Calculated properties

1. CaCuF4 (I4/mcm), neutral Ca-on-Cu antisite, 24-atom cell, from the pure elements: SevenNet-l3i5 (machine-learned potential) energy of formation -6.4 eV
2. SrMg2CO, (11-20)-oriented film, ~8 Å thick, indexed on the ordered crystal's axes, outermost Sr replaced by Pb: PBEsol theoretical E_g 0.5 eV